formula; symmetry; case; method; remark; result
Ag₃LaS₃; No. 148; -; DFT-HSE06; -; calculated band gap Eg 2.25 eV
W₄Ca₇O₁₉; No. 12; -; a calculation of effective masses (r²SCAN on HSE06's structure, without spin-orbit coupling); -; vertical energy spacing from the valence band edge to the next band below 0.11 eV
ZrVO4; P2/c; -; DFT-r2SCAN; -; "crystal density 5.49 g/cm3; energy relative to competing phases 16 meV atom⁻¹; cohesion energy 6.79 eV/atom"
AlGa₂AsSe₃; No. 1; (1-10) slab; DFT-r2SCAN; may be polar; surface energy per unit area 0.59 J/m^2
KAlTi3O8; Cm; -; DFT-r2SCAN; -; net spin moment 0.00 Bohr magnetons per atom
AgOs₂Pr₅; No. 140; -; DFT-r2SCAN; 4f moments left out; net spin moment 0.00 Bohr magnetons per atom
Nb2V2C3; C2/m; -; DFT-r2SCAN; -; "crystal density 6.73 g/cm3; energy relative to competing phases 6 meV atom⁻¹; cohesion energy 7.09 eV/atom; DOS at the Fermi level 0.50 per eV per atom"
Al₃AgY₂; No. 166; spin-orbit: if heavy; r²SCAN with the coupling to phonons; -; γ (r2SCAN, with SOC correction if any) 10.78 mJ/(mol K²)
GaInS₃; No. 169; -; r²SCANh; without LO-TO splitting; maximum zone-center phonon frequency (no LO-TO splitting) 384 cm^-1
LiIn2PS2; I-4m2; -; r²SCAN+rVV10; -; "modulus of elasticity in shear 23 GPa; modulus of elasticity 59 GPa"
ErO₄N; No. 39; -; Boltzmann equation in r²SCAN+rVV10; relaxed again to an a axis 6% shorter than its try's; r2SCAN Boltzmann-equation mean phonon linewidth relative to frequency at room temperature 8.00 %
brownmillerite Sr2In2O5; Ima2; -; r²SCAN+rVV10; -; "crystal density 5.80 g/cm3; energy relative to competing phases 61 meV atom⁻¹; cohesion energy 5.02 eV/atom"